Computed values

formula; system; theory; remark; quadrupole coupling C_Q of ¹¹⁵In [MHz]
amorphous InGaZnO4 of low density (4.75 g/cm³); In atom (bonded to 4 O at 2.01 to 2.12 Å), defect-free, quenched sample 6; HSE06 on r2SCAN geometries; "such values missed their lab check, which had only other elements; a learned potential made the glass; the sign means little, as η is near 1"; 308